Computed values

Q: What does optB88-vdW give for neutral interstitial N (Nᵢ) in Y₄AsTe₃ (Cmmm) (32-site supercell)?
A: The mean density of states in a window of roughly ±0.4 eV centred on EF is 0.399 states/eV per atom.

Q: What does vdW-DF-cx give for FeMnSr₃O₇ (I4mm)?
A: The mean density of states in a window of roughly ±0.4 eV centred on EF is 0.229 states/eV per atom and the maximum local spin moment is 2.791 μB.

Task: estimate the HSE result for a neutral Ti-on-Si antisite (next to 4 Si, 2 Ta and 2 Ti) in ZrTiTa2Si8 (Amm2) (36-atom cell).
Answer: mean density of states in a window of roughly ±0.4 eV centred on EF 0.328 states/eV per atom

Q: What does r2SCAN+SOC give for Ba2Mg2Ga (C2/c)?
A: The mean density of states in a window of roughly ±0.4 eV centred on EF is 0.626 states/eV per atom.

Q: What does GAM give for Hg substituting for Au in AuCu3Al2 (C2/c) (1 in 8)?
A: The mean density of states in a window of roughly ±0.4 eV centred on EF is 0.238 states/eV per atom.

Task: estimate the HSE result for a neutral Si-on-Pd antisite defect (Si_{Pd}) in NiPdHf₃Si₃ (Amm2) (48-site supercell).
Answer: mean density of states in a window of roughly ±0.4 eV centred on EF 0.301 states/eV per atom

Q: What does r2SCAN+D3(BJ)-ATM give for a neutral B interstitial in YScRuAg (P4mm) (32-atom cell)?
A: The mean density of states in a window of roughly ±0.4 eV centred on EF is 0.550 states/eV per atom.

Q: What does HSE give for Ga8N3P3Sb2 (P1)?
A: The mean density of states in a window of roughly ±0.4 eV centred on EF is 0.067 states/eV per atom.

Task: estimate the GGA-PBEsol result for a substitutional Mn impurity at the Cr site (Mn_{Cr}) in WCrN₂ (Cm) (substitution level 1/8).
Answer: mean density of states in a window of roughly ±0.4 eV centred on EF 0.446 states/eV per atom, electron spin polarization in an energy window around EF -5.21 %, total spin magnetic moment of the cell 0.672 μB and maximum local spin moment 3.121 μB

Q: What does GGA-PBEsol give for a substitutional Si impurity at the Ge site (Si_{Ge}) (site 1 of 2) in Ti₂Ge (P31m) (substitution level 1/9)?
A: The mean density of states in a window of roughly ±0.4 eV centred on EF is 0.716 states/eV per atom.

Q: What does HSE12s give for a substitutional Cl impurity at the N site (Cl_{N}) (site 3 of 3) in NbTaCN (P3m1) (substitution level 1/12)?
A: The mean density of states in a window of roughly ±0.4 eV centred on EF is 0.296 states/eV per atom.

Task: estimate the EV93 result for Ti5Cu3 (P4/mmm).
Answer: mean density of states in a window of roughly ±0.4 eV centred on EF 0.918 states/eV per atom

Task: estimate the LDA result for Ni₂HfSi₂ (I4/mmm).
Answer: mean density of states in a window of roughly ±0.4 eV centred on EF 0.539 states/eV per atom

Task: estimate the HSE result for Cu₂CaBaSi₂ (P3̄m1) (remark: doubtful).
Answer: mean density of states in a window of roughly ±0.4 eV centred on EF 0.389 states/eV per atom

Task: estimate the r2SCAN+SOC result for a neutral Se vacancy (V_{Se}) in InTa₂Se₂S₂ (Cm) (35-site supercell).
Answer: mean density of states in a window of roughly ±0.4 eV centred on EF 0.402 states/eV per atom

Q: What does optB88-vdW give for AlInBSb₃ (Imm2)?
A: The mean density of states in a window of roughly ±0.4 eV centred on EF is 0.111 states/eV per atom.

Q: What does HSEsol give for theta-CuAl₂ (I4/mcm)?
A: The mean density of states in a window of roughly ±0.4 eV centred on EF is 0.285 states/eV per atom.

Task: estimate the LDA result for a substitutional I impurity at the Te site (I_{Te}) (next to 3 Ge and 3 Te) in GeSb₂Te₄ (GST-124) (R3̄m) (+1.5% biaxial strain in the (0001) plane (indexed on the ordered cell), 25% I doping) (remark: doubtful).
Answer: mean density of states in a window of roughly ±0.4 eV centred on EF 0.585 states/eV per atom

Task: estimate the r²SCAN result for a substitutional Ge impurity at the In site (Ge_{In}) in ordered AuIn₀.₅Al₁.₅ (P4̄m2) (substitution level 1/4).
Answer: mean density of states in a window of roughly ±0.4 eV centred on EF 0.268 states/eV per atom

Q: What does HSEsol give for MnFe8Pd3 (Pmmm)?
A: The mean density of states in a window of roughly ±0.4 eV centred on EF is 0.382 states/eV per atom, the electron spin polarization in an energy window around EF is -40.33 % and the maximum local spin moment is 4.029 μB.

Task: estimate the r²SCAN result for Ag5PdAl (P1).
Answer: mean density of states in a window of roughly ±0.4 eV centred on EF 0.299 states/eV per atom and E_mix (ref. Ag₆Al and Pd₆Al, both R3̄) -31.21 meV/atom

Q: What does optB88-vdW give for SnNb₄C₂S (P6̄m2)?
A: The mean density of states in a window of roughly ±0.4 eV centred on EF is 0.464 states/eV per atom.

Q: What does r2SCAN+SOC give for Sn₁₆Ga₂Ag₉ (I4mm) (pair in the middle configuration)?
A: The mean density of states in a window of roughly ±0.4 eV centred on EF is 0.378 states/eV per atom.

Q: What does GGA-PBEsol give for InGa5N4As2 (Cm)?
A: The mean density of states in a window of roughly ±0.4 eV centred on EF is 0.058 states/eV per atom.

Q: What does LDA give for a neutral Zr vacancy (V_{Zr}) (next to 3 C) in AlZr₃CN (P3̄m1) (36-site supercell)?
A: The mean density of states in a window of roughly ±0.4 eV centred on EF is 0.445 states/eV per atom.

Task: estimate the optB88-vdW result for a substitutional Br impurity at the Te site (Br_{Te}) in Zr₂BTe (P6₃/mmc) (25% Br doping).
Answer: mean density of states in a window of roughly ±0.4 eV centred on EF 0.430 states/eV per atom

Task: estimate the GGA-PBEsol result for a neutral Al vacancy (next to 11 Al and 1 Pt) in PtAl8 (I4/mmm) (27-atom cell).
Answer: mean density of states in a window of roughly ±0.4 eV centred on EF 0.407 states/eV per atom

Q: What does HSE give for La4Ni3Sb8 (Fmm2)?
A: The mean density of states in a window of roughly ±0.4 eV centred on EF is 0.397 states/eV per atom.

Q: What does SCAN+rVV10 give for ordered Sn₀.₆Ge₀.₄Se₂ (P3̄m1)?
A: The mean density of states in a window of roughly ±0.4 eV centred on EF is 0.274 states/eV per atom.

Task: estimate the GGA-PBEsol result for Al₄NiPtCu₂ (P4/mmm).
Answer: mean density of states in a window of roughly ±0.4 eV centred on EF 0.235 states/eV per atom, Voigt–Reuss–Hill shear modulus 56.89 GPa, Young's modulus E in the Hill approximation 152.8 GPa, single-crystal elastic constant C11 195.7 GPa, single-crystal elastic constant C12 145.3 GPa and single-crystal elastic constant C13 147.9 GPa

Task: estimate the r2SCAN+D3(BJ) result for Zr2TiPd5 (I4/mmm).
Answer: mean density of states in a window of roughly ±0.4 eV centred on EF 0.601 states/eV per atom

Q: What does HSE give for a neutral Al vacancy (V_{Al}) (site 2 of 3) in Al₈NiZr₂ (P4/mmm) (33-site supercell)?
A: The mean density of states in a window of roughly ±0.4 eV centred on EF is 0.275 states/eV per atom.